Crystal, System, Functional, Remark, Energy change on dissociation at 0 K [eV]
gas-phase dissociation Htriaz⁺ (rearranged) → (CH3)2CHNNNH⁺ + iPr, "parent molecule: 1,3-diisopropyltriazene", ωB97M-V//ωB97X-D3(BJ), not checked against measurements; the ion is at best metastable, 3.03
gas-phase dissociation MgMe(NH2)⁻ → Mg(NH2) + CH3⁻, -, ωB97M-V//ωB97X-D3(BJ), not checked against measurements; the ion is at best metastable, 2.80
gas-phase dissociation CF3CH=CHCF3⁻ → CF3CHCCF3⁻ + H, "parent molecule: (E)-1,1,1,4,4,4-hexafluoro-2-butene", ωB97M-V//ωB97X-D3(BJ), not checked against measurements, 2.60
GeF⁻ + H dissociation channel of isolated GeHF⁻, -, ωB97M-V//ωB97X-D3(BJ), not checked against measurements, 2.79
gas-phase dissociation Si(OH)(OMe)2⁻ → Si(OH)(OMe) + OCH3⁻, -, ωB97M-V//ωB97X-D3(BJ), not checked against measurements, 2.68
reaction VBr2⁺(g) → VBr(g) + Br⁺(g), -, ωB97M-V//ωB97X-D3(BJ), not checked against measurements, 6.68
gas-phase dissociation SiPhF2⁺ → SiPhF⁺ + F, -, ωB97M-V//ωB97X-D3(BJ), not checked against measurements, 6.33
gas-phase dissociation MoMeF3⁺ → MoF3 + CH3⁺, -, ωB97M-V//ωB97X-D3(BJ), not checked against measurements, 3.18